Computed values

| Formula | Symmetry | System | Theory | Remark | Result |
|---|---|---|---|---|---|
| CdZnNbVO7 | #1 | -2% isotropic strain within the (001) plane | PBE | - | hole mass (harmonic mean over directions) 2.511 m_e; energy relative to the unstrained cell 5.310 meV/atom; mean in-plane stress, positive in tension -2.933 GPa |
| Cu2ZnTiSe4 | #121 | - | SCAN | - | hole mass (harmonic mean over directions) 1.505 m_e |
| YPb2TaO6 | Amm2 | +4.5% uniaxial strain along [010] | PW91 | - | hole mass (harmonic mean over directions) 0.773 m_e; energy relative to the unstrained cell 10.61 meV/atom; uniaxial stress, positive in tension 4.614 GPa |
| LaScO3 | #156 | - | LDA | - | hole mass (harmonic mean over directions) 1.900 m_e |
| Na4Br3Cl | Pm-3m | +2% biaxial strain in the (001) plane, other dimensions held | optB88-vdW | - | hole mass (harmonic mean over directions) 1.112 m_e; energy relative to the unstrained cell 3.536 meV/atom; mean in-plane stress, positive in tension 1.050 GPa |
| SnHgS2 | R3m | on the lattice of PbHgS2 | PBE | - | hole mass (harmonic mean over directions) 0.827 m_e |
| GaAl3AsSb3 | Cm | -2% biaxial strain in the (100) plane | LDA | - | hole mass (harmonic mean over directions) 0.157 m_e; energy relative to the unstrained cell 9.098 meV/atom; mean in-plane stress, positive in tension -2.780 GPa |
| BaSrF2Cl2 | Imma | - | r²SCAN+D4 | - | hole mass (harmonic mean over directions) 1.927 m_e |
| geikielite (MgTiO3) | - | - | PBEsol+U | doubtful | hole mass (harmonic mean over directions) 2.301 m_e |
| Sr2GaNbO6 | #225 | - | rSCAN | doubtful | hole mass (harmonic mean over directions) 1.241 m_e |
| Mg6O5S | #10 | -1.5% uniaxial strain parallel to [010] | PBEsol | doubtful | hole mass (harmonic mean over directions) 0.525 m_e |
| cubic perovskite CsPbF3 | - | external pressure of 2 GPa | PBE+D3(BJ) | - | hole mass (harmonic mean over directions) 0.325 m_e |
| Sc4Al3N7 | #166 | +2% isotropic strain within the (0001) plane | r2SCAN | - | hole mass (harmonic mean over directions) 0.450 m_e; energy relative to the unstrained cell 13.36 meV/atom; mean in-plane stress, positive in tension 10.58 GPa |
| alpha-NaOH | Cmcm | - | r2SCAN | - | hole mass (harmonic mean over directions) 1.474 m_e |
| SnPbO2 | #36 | - | rev-vdW-DF2 | - | hole mass (harmonic mean over directions) 1.393 m_e |
| Hf2ZrGeO8 | P2/m | -0.5% biaxial strain in the (001) plane | r2SCAN | - | hole mass (harmonic mean over directions) 1.907 m_e; energy relative to the unstrained cell 0.652 meV/atom; mean in-plane stress, positive in tension -1.597 GPa |